Calculated properties

| Compound | Symmetry | Theory | Nearest neighbours (V–N) [Å] | Nearest neighbours (V–Ge) [Å] | Nearest neighbours (V–Ga) [Å] |
|---|---|---|---|---|---|
| GaGeN2V4 | #187 | DFT-r2SCAN | 2.01 | 2.65 | 2.70 |